First-principles data

r²SCAN shifted to the HSE06 gap predicts that AcAsO3 [P21/m] has a refractive index n (λ → ∞) of 2.02, an optical permittivity ε_opt of 4.09, a n(589 nm) of 2.07, a birefringence in the long-wavelength limit of 0.056, a birefringence at 589 nm of 0.062 and a V_d of 33. r²SCAN+U shifted to the HSE06 gap gives MnPo2O6 [P21/c] a refractive index n (λ → ∞) of 2.34, an optical permittivity ε_opt of 5.50, a n(589 nm) of 2.45, a birefringence in the long-wavelength limit of 0.125, a birefringence at 589 nm of 0.149 and a V_d of 17. r²SCAN shifted to the HSE06 gap gives Rb3LaPu2O9 [No. 156] a refractive index n (λ → ∞) of 2.13, an optical permittivity ε_opt of 4.54, a n(589 nm) of 2.25, a birefringence in the long-wavelength limit of 0.009, a birefringence at 589 nm of 0.012 and an energy at which direct absorption first reaches 1 per micrometre of 2.87 eV. r²SCAN+U shifted to the HSE06 gap gives Cd2Fe(PO4)2 [No. 2] a refractive index n (λ → ∞) of 1.73, an optical permittivity ε_opt of 3.01, a n(589 nm) of 1.76, a birefringence in the long-wavelength limit of 0.032, a birefringence at 589 nm of 0.033 and a V_d of 45. r²SCAN+rVV10 shifted to the HSE06 gap predicts that Cs2Mn3Se4 [Ibam] has a refractive index n (λ → ∞) of 2.18, an optical permittivity ε_opt of 4.75, a n(589 nm) of 2.29, a birefringence in the long-wavelength limit of 0.071, a birefringence at 589 nm of 0.091 and a V_d of 15. r²SCAN+rVV10 shifted to the HSE06 gap predicts that CsPmGeBr6 [No. 149] has a refractive index n (λ → ∞) of 1.89, an optical permittivity ε_opt of 3.55, a n(589 nm) of 1.95, a birefringence in the long-wavelength limit of 0.033, a birefringence at 589 nm of 0.048 and a V_d of 17. r²SCAN shifted to the HSE06 gap gives GdTbZn2As2O2 [No. 99] a refractive index n (λ → ∞) of 3.02, an optical permittivity ε_opt of 9.10, a n(589 nm) of 3.40, a birefringence in the long-wavelength limit of 0.171, a birefringence at 589 nm of 0.328 and an energy at which direct absorption first reaches 1 per micrometre of 2.35 eV. r²SCAN shifted to the HSE06 gap gives NaPdIO6 [P312] a refractive index n (λ → ∞) of 2.16, an optical permittivity ε_opt of 4.65, a n(589 nm) of 2.27, a birefringence in the long-wavelength limit of 0.313, a birefringence at 589 nm of 0.385 and a V_d of 13.